DFT results

| Compound | Space group | Method | Remark | Frequency of the lowest Γ-point optical mode (negative values denote imaginary frequencies) [1/cm] |
|---|---|---|---|---|
| MnMo3Ga4 | P4/mmm, tetragonal | PBEsol | not the ground state | 77.69 |